DFT results

compound	space group	case	functional	remark	result
N/Ru(10-10) with 6.5 N atoms nm⁻² adsorbed on the originally clean surface	-	removal of one surface atom as Ru(g), 0.92 nm² cell	r2SCAN+rVV10	not checked against measurements; an upper bound; its electronic state is in doubt; r2SCAN+rVV10's magnetism here may be an artefact	ΔE_rem (minimum over sites found, any ligands supplied by the surface) 7.82 eV
amorphous SiO2 surface with 4.1 OH groups per nm²	-	band of the Si-O stretch of OH bonded to Si (mixed with the symmetric Si-O stretch of OH bonded to Si; motion of the slab's own bonds; the 3rd highest in wavenumber of 3 such; one mode per cell) at the reacting site after the step O-H* + SiMe3Cl → O-SiMe3* + HCl, 1.5 nm² cell	DFT-PBEsol	not checked against measurements; one small patch, and a learned potential made the glass; the product may have lower forms	surface-normal component of the infrared intensity per cell 12 km/mol
reaction NiCp(NO)* → Ni(NO)* + (Cp)* on Ni-terminated δ-Ni2Si(100) (axes b < a < c) precovered with 5.7 CH3 per nm²	-	1.05 nm² cell	optB88-vdW//rev-vdW-DF2	the same calculation in rev-vdW-DF2 missed its lab check on clean surfaces' barriers; the layer rearranges into a higher form than its reference, and a lower one may exist	E_TS − E_IS, with the adsorbed reactant as initial state 1.57 eV; transition-state energy relative to the gas-phase reactant -0.16 eV
N2H4 adsorbed on Mo(110) precovered with 1.1 PhMe per nm²	-	1.75 nm² cell	RPBE//rev-vdW-DF2	the same calculation in rev-vdW-DF2 missed its lab check on clean surfaces; the clean surface's cell may differ in width	change in adsorption energy relative to the clean surface (positive = weaker binding) 0.21 eV
hydroxylated m-ZrO2(001) (7.5 μ-OH per nm²)	-	band of the O-H stretch of OH bonded to two Zr (4 modes per cell), 1.1 nm² cell	DFT-PBEsol	such values missed their lab check in r2SCAN+rVV10	intensity-weighted average harmonic wavenumber 3703 cm⁻¹
silicon dangling bond with two Si neighbors and one O neighbor, near the interface between Si(001) and SiO2	-	1.2 Å into the Si from interface 1, total charge 0, reaction: Si-H + HCl → Si-Cl + H2	r2SCAN + harmonic transition-state theory	one path at one site in one model; only H's modes are counted; no tunnelling; not checked against measurements	k_H/k_D for the reverse reaction at 125 °C 1.5; k_H/k_D for the reverse reaction at 400 °C 1.7
V_O near the a-SiO2/1L-MoS2 interface	-	4.5 Å into the amorphous SiO2 from interface 1, total charge 0, reaction: Si-Si + H2O → Si-OH + H-Si	r2SCAN+rVV10	one path at one site in one model; may include a change elsewhere in the stack; not checked against measurements	transition-state energy relative to the isolated neutral site and gas-phase H2O 1.44 eV
In-Ga-O in the amorphous phase (In:Ga at. ratio 3:1)	-	O atom (neighbours Ga at 2.02 Å (which has 5 O), In at 2.19 Å (5 O), In at 2.30 Å (6 O), In at 2.37 Å (6 O)), defect-free, quenched sample 6	DFT-r2SCAN	not checked against measurements; a learned potential made the glass	initial-state oxygen 1s core-electron binding energy minus its mean value in the film without defects 0.39 eV
InGaZnO4 (amorphous, low density, 4.75 g/cm³)	-	O atom (neighbours Ga at 1.85 Å (which has 5 O), Ga at 1.90 Å (5 O), Ga at 1.91 Å (5 O)), defect-free, quenched sample 5, 1 eV broadening, energy scale calibrated to ZnO's measured peak	r2SCAN with a full core hole	not checked against measurements; a learned potential made the glass	O K-edge XAS peak cross-section (1st of 3 peaks) 1.25 Mb; maximum cross-section σ_max of O K-edge absorption peak 2 of 3 0.94 Mb; O K-edge absorption cross section at the 3rd of 3 peaks 0.48 Mb
MgZnSe2	P-4m2	P on Mg's site, an ordered alloy	r2SCAN+rVV10 with HSE06 band edges	such peaks were too low in GaN	peak emission energy E_em for hole capture at charge 0 (if radiative) 0.88 eV
m-HfO2	-	Y–Y complex (Y_{Hf}–Y_{Hf}), charge -1, spin 1/2, about C1 symmetry, nucleus: Hf with 7 O at 2.05 to 2.21 Å, 2.09 Å from the atom with the most spin	DFT-HSE06	a lower, rearranged state exists	integrated spin magnetization in the atom's Voronoi volume -0.017 electrons; atomic s spin population ρ_s (PAW sphere) -0.001 electrons; integrated p spin density inside the atomic PAW sphere -0.001 electrons; N_d↑ − N_d↓ in the atom's PAW sphere -0.018 electrons
Ni3Si	Pm-3m	L12 structure, in tension along [111], other stresses relaxed	DFT-r2SCAN	past the first instability in r2SCAN	Ni-Si bond length (most elongated bond of this type) under a tensile strain of 25% 2.848 angstrom; Ni-Si bond length (most elongated bond of this type) under a tensile strain of 27.5% 2.891 angstrom